In2AlNAs2 (space group #44) / GGA-PBEsol / V/N 21.0 Å^3/atom
Ca2HfZrSb4 (space group #10) / LDA / computed VBM–CBM gap 0.00 eV
Y3Ni4Ge4 (space group #71) / HSE / density of states N(E) averaged over approximately EF ± 0.4 eV 0.357 states/eV per atom
Li5PS4Cl2 (space group #38), uniaxial strain ε = -3% along [010] / HSE06@PBE / computed direct band gap 3.761 eV
Ni2CdZn2Se5 (space group #119) / PET-OMat-S (machine-learned potential) / elastic stiffness constant C44 19.64 GPa / Poisson's ratio from the Hill-averaged bulk and shear moduli 0.377 / longitudinal wave speed cL in a polycrystal 3.891 km s⁻¹ / speed of sound (shear waves, polycrystal) 1.729 km s⁻¹ / Debye characteristic temperature from elastic data 205.2 K
TaSiGe (space group #151) / HSE / density of states N(E) averaged over approximately EF ± 0.2 eV 0.284 states/eV per atom
Mn2P2O7 (space group P21/c) / r2SCAN0 / computed VBM–CBM gap 5.89 eV
LuCr2Ga2 (space group #139) / MACE-MPA-0 (machine-learned potential) (remark: without LO-TO splitting) / highest Γ-point phonon frequency 233 cm^-1